AlNb3O6 [P1] | r2SCAN | total magnetic moment per atom: 0.00 μ_B/atom
AlVSeS3 [P2_1/m] | r2SCAN+rVV10 (remark: the magnetic order is undecided) | total magnetic moment per atom: 0.22 μ_B/atom
Fe11Mo6O32 [P-42m] | r2SCAN+U | computed direct gap Eg^dir: 0.14 eV
CeCoB4 [Pbam], compare: structure | PBEsol against the same structure relaxed again | relative energy ΔE_PBEsol referenced to the lower-energy structure reported for the trial: 47 meV per atom
V3CrFe2 [P-3m1] | r2SCAN | E_form: -0.07 eV atom⁻¹
LaRuF7 [P21/c] | r2SCAN+rVV10 | computed E_gap: 0.78 eV
NiPd3Cu2 [Cmmm] | PBEsol | volume per atom: 12.9 Å³ per atom
CuCr5S8 [I-4m2] | r2SCAN | maximum atomic magnetic moment μ_max: 3.03 Bohr magnetons | μ_0M_s: 0.71 T | absolute spin polarisation at the Fermi level: 100 % | energy advantage of parallel spin alignment over the best alternative arrangement: 37 meV per magnetic atom
InTa3N6 [R3] | r2SCAN | volume per atom: 11.9 Å³ per atom
In2CrO3 [P-3] | r2SCAN+U | E_form: -1.74 eV atom⁻¹
ScZrFe3Ru [R3m] | PBEsol | maximum atomic magnetic moment μ_max: 1.73 Bohr magnetons | μ_0M_s: 0.64 T | absolute spin polarisation at the Fermi level: 10 % | energy advantage of parallel spin alignment over the best alternative arrangement: 8 meV per magnetic atom
Cd4MnFe4Al6S20 [C2] | HSE06 | computed E_gap: 2.07 eV